{"compound": "La4Sb2PTe", "space_group": "P2/m", "method": "r2SCAN+rVV10", "interband ε2 (0.5 eV)": 2.6, "interband ε2 (0.75 eV)": 0.69, "interband ε2 (1 eV)": 0.75, "interband ε2 (1.25 eV)": 2.2, "interband ε2 (1.5 eV)": 5.3, "interband ε2 (2 eV)": 7.1}